r2SCAN+D3(BJ) run on ordered ZrS0.5Se1.25Te0.25 in P3m1, No. 156, -1.5% biaxial strain in the (0001) plane finished: (0001) out-of-plane strain = 0.723 %
PET-OMat-S (machine-learned potential) run on Co2SbO6 in P-31m, No. 162 finished: C44 = 139.3 GPa, polycrystalline Poisson's ratio ν (Hill average) = 0.273, longitudinal wave speed cL in a polycrystal = 7.386 km/s, S-wave velocity of the polycrystalline material = 4.127 km/s, Debye characteristic temperature from elastic data = 640.7 K
HSE06 hybrid DFT run on Cu4CoSi2S7 in C2 (remark: not the ground state) finished: E_form = -0.66 eV atom⁻¹
HSE06 hybrid DFT run on In3Al2B3P8 in P222, No. 16, +2% biaxial strain in the (010) plane, other dimensions held finished: computed bandgap = 1.27 eV
DFT (PBEsol) run on MgSn4Se5 in R-3m, No. 166 finished: cell volume per atom = 25.3 A^3/atom
PET-MAD-S 1.6 (machine-learned potential) run on BaCaHgAs2 in Cmc21, No. 36 finished: bulk modulus B = 42 GPa
DFT (PBEsol) run on Ru2Ir3Co in Amm2, No. 38, -2% uniaxial strain along [100] finished: unit-cell parameter a = 4.173 Å, lattice parameter b = 2.709 Å, cell length c = 13.96 Å, density = 17.63 g/cm^3, mean NN distance = 2.584 Å, shortest Ir–X distance (X in the first shell) = 2.545 Å
r2SCAN meta-GGA run on BeO in P42/mnm, -2% uniaxial strain along [100] finished: directional harmonic mean hole mass ⟨1/mh*⟩⁻¹ = 1.328 mₑ, total energy per atom referenced to zero strain = 2.673 meV/atom, tension-positive uniaxial stress = -5.601 GPa
PBEsol+DMFT run on Mn3P in I-4, No. 82, -1.6% uniaxial strain along [001] finished: long-time d-shell moment in the paramagnet (maximum over sites) = 0.777 Bohr magnetons, largest instantaneous d-electron local moment = 2.143 Bohr magnetons, quasiparticle mass enhancement 1/Z = 1.807
r2SCAN+D3(BJ) run on VPt2S2Se4 in P3m1, No. 156, spins ferromagnetic finished: E_form = -0.57 eV atom⁻¹
HISS run on CoNi4Cu3 in P2/m, +1% biaxial strain in the (001) plane finished: computed bandgap = 0.00 eV
PBEsol+D3(BJ) run on LiAlSe2 (lithium aluminum diselenide) in R3m, No. 160 finished: E_form = -0.90 eV atom⁻¹
DFT (PBEsol) run on In2GaP3 in Immm, No. 71, on the lattice of In2GaAs3 finished: mean density of states in a window of roughly ±0.2 eV centred on EF = 0.615 states/eV per atom
PET-MAD-S 1.6+D3(BJ) (machine-learned potential) run on epsilon-iron monosilicide, -1.5% uniaxial strain along [110] finished: total energy per atom referenced to zero strain = 2.833 meV/atom, tension-positive uniaxial stress = -5.687 GPa
EV93 run on ordered Cd0.25Hg0.25Zn0.5S in I-42m, No. 121, -1% uniaxial strain along [001] finished: computed lowest direct bandgap = 1.632 eV
DFT-LDA run on Bi4Te3 in R-3m, No. 166 (remark: doubtful: it includes the strain energy of another functional's geometry) finished: E_form = -0.15 eV atom⁻¹
r2SCAN meta-GGA run on ordered Si0.75Ge0.25C in Cm, No. 8, Cm order with 33% unlike pairs finished: density = 3.971 g/cm^3, mean NN distance = 1.892 Å, unit-cell parameter a = 21.10 Å, lattice parameter b = 3.115 Å, cell length c = 5.394 Å, conventional-cell β = 104.8 deg
DFT (PBEsol) run on Ta4Nb3W in P4/mmm, No. 123 finished: cell volume per atom = 17.3 A^3/atom
WC run on HfMn3Zn8 in P3m1, No. 156 finished: total magnetic moment per atom = 0.77 μB per atom
r2SCAN+SOC run on CaCuFeP2 in I-4m2, No. 119 (remark: not the ground state) finished: mean density of states in a window of roughly ±0.2 eV centred on EF = 0.296 states/eV per atom, highest spin moment of any atom = 2.102 Bohr magnetons, largest magnitude of the atomic orbital moment μL = 0.048 Bohr magnetons
DFT (PBEsol) run on Mn3Co5Ni2 in P3m1, No. 156 (remark: doubtful) finished: E_form = 0.01 eV atom⁻¹
DFT (PBEsol) run on V2Mn4GeSi in I4mm finished: total energy minus that of the P4/mmm configuration in which 100% of pairs are unlike = 83.91 meV/atom, polycrystalline Poisson's ratio ν (Hill average) = 0.295, longitudinal wave speed cL in a polycrystal = 7.111 km/s, S-wave velocity of the polycrystalline material = 3.831 km/s, Debye characteristic temperature from elastic data = 567.2 K
HSE06 hybrid DFT run on MgAg2SiS2Se2 in C2, No. 5 finished: E_form = -0.68 eV atom⁻¹
r2SCANh run on Cs2PdO2 in Immm finished: computed lowest direct bandgap = 2.241 eV